{"formula": "wurtzite GaN", "sg": "P63mc", "case": "Ge on Ga's site next to Mn on Ga's site, charge +1, spin 2, about C1 symmetry, nucleus: Ga with 4 N at 1.93 to 1.98 Å, 3.18 Å from the atom with the most spin", "xc": "r2SCAN on HSE06 geometries", "remark": "the isotropic part lacks core polarization; in a test radical the isotropic part was over 25% off the all-electron value", "isotropic ⁶⁹Ga hyperfine coupling a [MHz]": 21.1, "axial ⁶⁹Ga hyperfine coupling b (A∥ = a + 2b) [MHz]": 1.04}
{"formula": "β-gallia", "sg": "C2/m", "case": "Mo_Ga defect, charge +1, spin 1, on the Ga site with 6 O at a mean 2.00 Å, about C1 symmetry, nucleus: Ga with 4 O at 1.82 to 1.87 Å, 3.36 Å from the atom with the most spin", "xc": "DD-PBE0 on HSE06 geometries", "remark": "the isotropic part lacks core polarization", "isotropic ⁶⁹Ga hyperfine coupling a [MHz]": 34.0, "axial ⁶⁹Ga hyperfine coupling b (A∥ = a + 2b) [MHz]": 1.70}